DFT results

Crystal; System; Method; Remark; Result
(0001)-oriented wurtzite-type Zn0.67Mg0.33O between N-terminated WN(0001) electrodes at zero bias; single-domain ordered alloy film of 8 cation planes, less abundant cation in zigzag chains, atomically sharp contacts to NiAs-type WN strained to the film; r²SCAN+rVV10; "not checked against measurements; an electrode reconstructed"; ε_zz at the film center (relative to bulk at the same in-plane lattice) -0.3 %
short-circuited TiN(111)/ZrO2(001)/TiN(111) capacitor with a polar Pca2_1 film and Ti-terminated electrodes; 8 cation planes thick, rock-salt TiN strained to fit the film, abrupt single-domain model, polarization counted from cubic fluorite, with 1/2 O removed for each outermost cation at its top interface, polarized toward the top interface; r²SCAN+rVV10; not checked against measurements; "ε_zz at the film center (relative to bulk at the same in-plane lattice) 0.2 %; bulk value of the average out-of-plane cation–anion polar shift 0.29 Å"